| Compound | Space group | Case | Theory | Volume per atom [Å³ per atom] |
|---|---|---|---|---|
| MnBaAsCl | Cm, no. 8 | (001) in-plane biaxial strain of +2.4% | vdW-DF-C09 | 28.4 |